Simulation summary

An In atom (bonded to 6 O; to 5 O without the defect; 3.98 Å from the defect) at an O vacancy (charge +2; the missing O was bonded to 2 Ga and 1 Zn; nearest metals Ga at 2.1 Å, Ga at 2.7 Å, Zn at 2.7 Å, Ga at 3.4 Å and Zn at 3.9 Å) in amorphous InGaZnO4 generated with a cooling rate of 270 K/ps was studied in HSE06 on r2SCAN geometries (remark: such values missed their lab check, which had only other elements; a learned potential made the glass), where its ¹¹⁵In NMR quadrupolar coupling parameter C_Q equals -243 MHz.
Within HSE06 on r2SCAN geometries, an In atom (bonded to 5 O; 2.68 Å from the defect) at interstitial H (charge -1; as H on metal; nearest metals In at 1.9 Å, In at 1.9 Å, In at 2.7 Å, In at 2.7 Å and In at 3.4 Å) in amorphous form of In2O3 (remark: such values missed their lab check, which had only other elements; a learned potential made the glass; usually not the lowest form at this charge; includes a lasting rearrangement of the glass) is found to have a ¹¹⁵In NMR quadrupolar coupling parameter C_Q of 201 MHz.
Within r2SCAN with semicore states, an In atom (bonded to 6 O at 2.06 to 2.30 Å) in amorphous In-Ga-Zn oxide (In:Ga:Zn = 3:1:1) (defect-free, quenched sample 2) (remark: such values missed their lab check, which had only other elements; a learned potential made the glass; the sign means little, as η is near 1) is found to have a ¹¹⁵In NMR quadrupolar coupling parameter C_Q of 212 MHz.
Within LAK on r2SCAN geometries, an In atom (bonded to 5 O at 2.11 to 2.22 Å) in amorphous In-Ga-Zn oxide (In:Ga:Zn = 2:1:1) (defect-free, quenched sample 5) (remark: such values missed their lab check, which had only other elements; a learned potential made the glass) is found to have a ¹¹⁵In NMR quadrupolar coupling parameter C_Q of -154 MHz.
An In atom (bonded to 5 O; to 6 O without the defect; 2.60 Å from the defect) at an O vacancy (charge 0; the missing O was bonded to 2 In, 1 Ga and 1 Zn; nearest metals Ga at 1.5 Å, In at 1.9 Å, Zn at 2.0 Å, In at 2.6 Å and Ga at 3.0 Å) in a-In–Ga–Zn–O with cation ratio In:Ga:Zn = 3:1:2 was studied in HSE06 on r2SCAN geometries (remark: such values missed their lab check, which had only other elements; a learned potential made the glass), where its ¹¹⁵In NMR quadrupolar coupling parameter C_Q equals -220 MHz.
Within HSE06 on r2SCAN geometries, an In atom (with a share of the trapped electrons; neighbours O at 2.13, 2.23, 2.25 and 2.27 Å; nearest metal Zn at 2.78 Å; 1.54 Å from the defect) at an O vacancy holding one H (charge -1; as H on metal; the missing O was bonded to 2 In and 2 Ga; nearest metals In at 1.5 Å, Zn at 1.7 Å, In at 2.3 Å, Ga at 2.8 Å and Ga at 3.7 Å) in a-In–Ga–Zn–O with cation ratio In:Ga:Zn = 4:2:3 (remark: such values missed their lab check, which had only other elements; a learned potential made the glass; metals trap two of the electrons, and in HSE06 such forms are almost never as stable as charge +1) is found to have a ¹¹⁵In NMR quadrupolar coupling parameter C_Q of 257 MHz and a quadrupole asymmetry parameter η of 0.13.
An In atom (bonded to 6 O at 2.03 to 2.31 Å) in amorphous InGaO_x (In/Ga = 1/1) (quenched sample no. 3, free of defects) was studied in r2SCAN with semicore states (remark: such values missed their lab check, which had only other elements; a learned potential made the glass), where its ¹¹⁵In NMR quadrupolar coupling parameter C_Q equals -240 MHz.
An In atom (bonded to 5 O; 3.53 Å from the defect) at an O vacancy (charge +2; the missing O was bonded to 2 In, 1 Ga and 1 Zn; nearest metals Zn at 2.5 Å, In at 2.8 Å, Ga at 2.8 Å, In at 3.3 Å and In at 3.5 Å) in a-In–Ga–Zn–O with cation ratio In:Ga:Zn = 3:2:1 was studied in LAK on r2SCAN geometries (remark: such values missed their lab check, which had only other elements; a learned potential made the glass; includes a lasting rearrangement of the glass; the sign means little, as η is near 1), where its ¹¹⁵In NMR quadrupolar coupling parameter C_Q equals 159 MHz.